Computed values

the reaction cyclo[CCHCH(O)CHCHCH]* → cyclo[CCCH(O)CHCHCH]* + H* on Mo(110) by harmonic transition-state theory on RPBE//rev-vdW-DF2 -> base-10 logarithm of the forward reaction rate constant in s⁻¹ at 200 °C 2.2, base-10 logarithm of the forward reaction rate constant in s⁻¹ at 300 °C 4.2, base-10 logarithm of the forward reaction rate constant in s⁻¹ at 400 °C 5.6, log10 of the reverse rate constant in s⁻¹ at 300 °C, per site at unit coverages 3.0
the reaction CH2C(C)C(CHC)CHCHCC* → CCHCCHCHCC* + CH2CC* on Ru(10-11) by harmonic transition-state theory on RPBE//rev-vdW-DF2 -> base-10 logarithm of the forward reaction rate constant in s⁻¹ at 200 °C 3.1, base-10 logarithm of the forward reaction rate constant in s⁻¹ at 300 °C 4.7, base-10 logarithm of the forward reaction rate constant in s⁻¹ at 400 °C 5.8, log10 of the reverse rate constant in s⁻¹ at 300 °C, per site at unit coverages 0.6
reaction Ir(C2H4)(acac)* → Ir(acac)* + C2H4* on Ir(111), acac: acetylacetonate by harmonic transition-state theory on r2SCAN+rVV10//rev-vdW-DF2 (remark: the same calculation in rev-vdW-DF2 missed its lab check on barriers; the barrier may be too low, as DFT didn't follow the whole path) -> base-10 logarithm of the forward reaction rate constant in s⁻¹ at 200 °C 3.5, base-10 logarithm of the forward reaction rate constant in s⁻¹ at 300 °C 5.1, base-10 logarithm of the forward reaction rate constant in s⁻¹ at 400 °C 6.2, log10 of the reverse rate constant in s⁻¹ at 300 °C, per site at unit coverages 7.1
the reaction RhCl(PF3)* → Rh(PF3)* + Cl* on Rh(111) by harmonic transition-state theory on r2SCAN+rVV10//rev-vdW-DF2 (remark: the same calculation in rev-vdW-DF2 missed its lab check on barriers; the slab's lower magnetic state isn't used) -> base-10 logarithm of the forward reaction rate constant in s⁻¹ at 200 °C 8.6, base-10 logarithm of the forward reaction rate constant in s⁻¹ at 300 °C 9.3, base-10 logarithm of the forward reaction rate constant in s⁻¹ at 400 °C 9.8, log10 of the reverse rate constant in s⁻¹ at 300 °C, per site at unit coverages 12.5